First-principles data

MgO [Fm-3m], vacancy of Mg, charge +2, spin 2, about D4h symmetry, nucleus: Mg with 6 O at 2.06 to 2.11 Å, 4.74 Å from the atom with the most spin, mean of 2 alike by PBEsol on HSE06 geometries (remark: HSE06, which gave the structure, may spread the hole too far; not a gapped ground state in this method) → CQ(²⁵Mg) -1.79 MHz, ∫(ρ↑ − ρ↓) dV over the atom's Voronoi cell 0.004 electrons